DFT results

Calculations on HZO (P-4m2) (+1.5% biaxial strain in the (001) plane) with revPBE yield an E_strain of 8.039 meV/atom and a direction-averaged in-plane stress σip (positive for tension) of 7.416 GPa.
With MACE-MPA-0 (machine-learned potential), we obtain for sphalerite (zinc sulfide) (+1% uniaxial strain along [111]) an E_strain of 0.723 meV/atom and a uniaxial stress σ (positive in tension) of 1.142 GPa.
With MACE-MPA-0 (machine-learned potential), we obtain for TiWRuAl2 (I4mm) (+2% uniaxial strain along [100], other dimensions held) an E_strain of 5.231 meV/atom and a uniaxial stress σ (positive in tension) of 5.496 GPa.
Calculations on Nb2TiVO8 (Cm) (+0.75% uniaxial strain along [010]) with MACE-MPA-0 (machine-learned potential) yield an E_strain of 0.366 meV/atom and a uniaxial stress σ (positive in tension) of 1.148 GPa.
Calculations on HfZrC2 (R-3m) (+2.4% biaxial strain in the (11-20) plane, other dimensions held) with PET-OMAD-S (machine-learned potential) yield an E_strain of 24.10 meV/atom and a direction-averaged in-plane stress σip (positive for tension) of 12.58 GPa.
With PBE+rVV10L, we obtain for FeNbSe4 (Cm) (+1% biaxial strain in the (100) plane) (remark: doubtful: it includes the strain energy of another functional's geometry) an E_strain of -2.208 meV/atom.
Calculations on Mg2Cd3Zn3O8 (P3m1) (+2.4% biaxial strain in the (11-20) plane) with PBEsol yield an E_strain of 7.580 meV/atom and a direction-averaged in-plane stress σip (positive for tension) of 4.018 GPa.
With r2SCAN, we obtain for Ta5NbN6 (Cm) (+2% uniaxial strain along [100]) an E_strain of 6.272 meV/atom and a uniaxial stress σ (positive in tension) of 8.780 GPa.
Calculations on MnVO4 (P21/c) (+2.4% biaxial strain in the (010) plane) with MACE-MPA-0 (machine-learned potential) yield an E_strain of 8.459 meV/atom and a direction-averaged in-plane stress σip (positive for tension) of 5.325 GPa.
Calculations on Si2CGe (I-42d) (+2% biaxial strain in the (001) plane, other dimensions held) with PET-MAD-S 1.6+D3(BJ) (machine-learned potential) yield an E_strain of 10.66 meV/atom and a direction-averaged in-plane stress σip (positive for tension) of 5.597 GPa.
Calculations on Ga2AlAsSb2 (Imm2) (-1% biaxial strain in the (001) plane) with r2SCAN yield an E_strain of 1.775 meV/atom and a direction-averaged in-plane stress σip (positive for tension) of -1.026 GPa.
With revPBE, we obtain for In3Na5O4 (Pmm2) (+0.5% uniaxial strain along [010]) an E_strain of 0.051 meV/atom and a uniaxial stress σ (positive in tension) of 0.164 GPa.
With PBE, we obtain for Na2CaOF2 (P4/mmm) (+1% uniaxial strain along [001], other dimensions held) an E_strain of 0.742 meV/atom and a uniaxial stress σ (positive in tension) of 1.370 GPa.
Calculations on RhCo (P-6m2) (+1% biaxial strain in the (0001) plane) with PET-OMat-S (machine-learned potential) yield an E_strain of 2.687 meV/atom and a direction-averaged in-plane stress σip (positive for tension) of 3.289 GPa.
Calculations on Sc3InN4 (R-3m) (+0.75% uniaxial strain along [1-100]) with WC yield an E_strain of 0.730 meV/atom and a uniaxial stress σ (positive in tension) of 2.668 GPa.
Calculations on Si4Ge3C (P-43m) (+1% biaxial strain in the (111) plane) with PET-OMat-S (machine-learned potential) yield an E_strain of 2.307 meV/atom and a direction-averaged in-plane stress σip (positive for tension) of 1.857 GPa.
Calculations on WMo3Si8 (C2/m) (+1.6% biaxial strain in the (001) plane) with SevenNet-l3i5 (machine-learned potential) yield an E_strain of 6.368 meV/atom and a direction-averaged in-plane stress σip (positive for tension) of 4.567 GPa.
Calculations on Co2AgPd (P-6m2) (+0.8% uniaxial strain along [1-100]) with EAM (force field) yield an E_strain of 0.413 meV/atom and a uniaxial stress σ (positive in tension) of 1.209 GPa.
With PBE, we obtain for Hf3TiN4 (Pmm2) (-0.75% uniaxial strain along [001]) an E_strain of 0.953 meV/atom and a uniaxial stress σ (positive in tension) of -3.493 GPa.
Calculations on zinc-blende InP (F-43m) (-2% biaxial strain in the (001) plane) with GFN1-xTB (tight binding) yield an E_strain of 5.317 meV/atom and a direction-averaged in-plane stress σip (positive for tension) of -1.624 GPa.
With MEAM (force field), we obtain for MnFeNi6 (P4/mmm) (+0.8% uniaxial strain along [001]) an E_strain of 0.363 meV/atom and a uniaxial stress σ (positive in tension) of 1.297 GPa.
Calculations on InAlO3 (R3c) (+3% biaxial strain in the (11-20) plane) with PBEsol yield an E_strain of 17.05 meV/atom and a direction-averaged in-plane stress σip (positive for tension) of 8.678 GPa.
Calculations on Si4GeC3 (P-43m) (-1% biaxial strain in the (110) plane) with PBE yield an E_strain of 3.154 meV/atom and a direction-averaged in-plane stress σip (positive for tension) of -3.558 GPa.
With PBEsol, we obtain for Ba2ZrTiO6 (P4mm) (-1% biaxial strain in the (110) plane) an E_strain of 2.609 meV/atom and a direction-averaged in-plane stress σip (positive for tension) of -3.063 GPa.
With LDA, we obtain for AgIn2 (R3m) (+1.5% uniaxial strain along [11-20], other dimensions held) (remark: doubtful) an E_strain of 0.963 meV/atom.
Calculations on titanium dioxide-B (-0.75% uniaxial strain along [010]) with PBEsol yield an E_strain of 0.599 meV/atom and a uniaxial stress σ (positive in tension) of -1.849 GPa.
Calculations on lanthanum yttrium oxide (P3m1) (-1% biaxial strain in the (10-10) plane) with PBE yield an E_strain of 0.842 meV/atom and a direction-averaged in-plane stress σip (positive for tension) of -0.833 GPa.
Calculations on yavapaiite-type BaMoP2O8 (+0.8% biaxial strain in the (001) plane) with PBEsol yield an E_strain of 0.526 meV/atom and a direction-averaged in-plane stress σip (positive for tension) of 1.048 GPa.
Calculations on MnFe2Co (R-3m) (-1% uniaxial strain along [11-20]) with MACE-MPA-0 (machine-learned potential) yield an E_strain of 0.269 meV/atom and a uniaxial stress σ (positive in tension) of -0.946 GPa.
With MACE-MPA-0 (machine-learned potential), we obtain for Ru3IrO8 (C2/m) (+1.5% biaxial strain in the (001) plane, other dimensions held) an E_strain of 8.450 meV/atom and a direction-averaged in-plane stress σip (positive for tension) of 8.024 GPa.
With GFN1-xTB (tight binding), we obtain for Al2InGa3As6 (P31m) (+1.6% biaxial strain in the (0001) plane, other dimensions held) an E_strain of 4.962 meV/atom and a direction-averaged in-plane stress σip (positive for tension) of 2.014 GPa.
Calculations on Ti4Ni4GeSi3 (Pm) (+2.25% shear strain between [010] and [001]) with MACE-MPA-0 (machine-learned potential) yield an E_strain of 2.154 meV/atom and a shear stress τ of 2.274 GPa.